Calculated properties

BaCoOsO6 (space group P312) | DFT-HSE06 | theoretical Eg^dir 1.93 eV
TiCuB (space group Cmcm) | DFT-r2SCAN | wavelength of the dip in R(λ) 460 nm | reflectance at the dip 48 %